Simulation summary

A substitutional Pt impurity paired with a substitutional As impurity in silicon (charge -1, spin 1, about C3v symmetry, nucleus: Si with 4 Si at 2.36 to 2.37 Å, 3.8 Å from the atom with the most spin, mean of 6 alike) was studied in PBEsol on HSE06 geometries (remark: the ground state is unsure; sensitive to the k-mesh), where its net spin on the atom (in its Voronoi cell) equals 0.034 electrons.